Q: What does r²SCAN give for an O atom (bonded to 1 In, 1 Ga and 1 Zn; to 2 In, 1 Ga and 1 Zn without the defect; 3.06 Å from the defect) at interstitial H (charge +1; as a hydroxyl; nearest metals Ga at 2.3 Å, In at 2.5 Å, In at 2.8 Å, In at 3.1 Å and Zn at 3.2 Å) in melt-quenched amorphous InGaZnO4 (quench rate 3 K/ps) (remark: such values missed their lab check; a learned potential made the glass)?
A: The ¹⁷O quadrupole coupling constant (C_Q) is 3.75 MHz and the asymmetry η_Q of the quadrupole coupling tensor is 0.50.

Task: estimate the LAK on r²SCAN geometries result for an O atom (bonded to 2 In, 1 Ga and 1 Zn; 2.84 Å from the defect) at an O vacancy (charge +2; the missing O was bonded to 1 In, 1 Ga and 2 Zn; nearest metals Zn at 2.4 Å, In at 2.5 Å, Zn at 2.7 Å, Zn at 2.9 Å and Ga at 3.0 Å) in a-InGaZnO (In:Ga:Zn = 1:1:2) (remark: such values missed their lab check; a learned potential made the glass; includes a lasting rearrangement of the glass; the sign means little, as η is near 1).
Answer: ¹⁷O quadrupole coupling constant (C_Q) -2.48 MHz